Calculated properties

According to r2SCAN meta-GGA, Ba1 N2 Zr1 (space group No. 129) has an electric field gradient Vzz at Ba of 8.92 ×10²¹ V/m², a barium electric field gradient (EFG) asymmetry parameter of 0.00, a size of the Ba NMR quadrupolar coupling CQ of 50.9 MHz, a highest ν_NQR(Ba) of 25.5 MHz, an electric field gradient Vzz at Zr of 3.16 ×10²¹ V/m² and a zirconium electric field gradient (EFG) asymmetry parameter of 0.00.
At the r2SCAN+rVV10 level, Ba5 O2 Sb2 (space group No. 12) shows a mean Bader charge on barium atoms of 1.33 e, a mean Bader charge on antimony atoms of -1.85 e and a mean Bader charge on oxygen atoms of -1.47 e.